DFT results

1. Mn3Cr2V(PO4)6 in P1: HSE06 hybrid DFT theoretical minimum vertical gap between the valence and conduction bands 1.44 eV